Task: estimate the rev-vdW-DF2 result for CH₂C(O)CHCC(C)CC adsorbed on the Ru(10-11) surface.
Answer: Bader charge on the adsorbate (net) -2.04 e, Δφ on adsorption at 0.93 nm² per adsorbate -0.40 eV and highest harmonic wavenumber of the adsorbate 3072 1/cm